{"formula": "Tl2W2O7", "sg": "P-1", "xc": "r²SCAN+U+rVV10", "total magnetic moment per atom [μB per atom]": 0.00}
{"formula": "CsLa2PS2", "sg": "P-3m1", "xc": "r²SCAN+rVV10", "total magnetic moment per atom [μB per atom]": 0.00}
{"formula": "SrCa3Y2Hf8Cu3Te6", "sg": "I4/mmm", "xc": "r²SCAN", "total magnetic moment per atom [μB per atom]": 0.00}
{"formula": "vulcanite (copper monotelluride)", "sg": "Pmmn", "xc": "vdW-DF-cx", "total magnetic moment per atom [μB per atom]": 0.00}
{"formula": "Rb2Mg17Te18 (rubidium magnesium telluride)", "sg": "P-4m2", "xc": "r²SCAN+rVV10", "total magnetic moment per atom [μB per atom]": 0.00}
{"formula": "Ba6La3Cu6Ta3O25", "sg": "Cmmm", "xc": "r²SCAN+U", "total magnetic moment per atom [μB per atom]": 0.00}
{"formula": "barium orthoplumbate", "sg": "Pbam", "xc": "PBEsol", "total magnetic moment per atom [μB per atom]": 0.00}
{"formula": "Ba3PtV4(PO4)8", "sg": "P1", "xc": "r²SCAN+U", "remark": "the magnetic order is undecided", "total magnetic moment per atom [μB per atom]": 0.08}